When Ni on Co's site near Co on Si's site in CoSi2 [Fm-3m] is calculated with RPBE (remark: not checked against measurements), the formation energy referenced to Ni substituting for Si is 0.04 eV.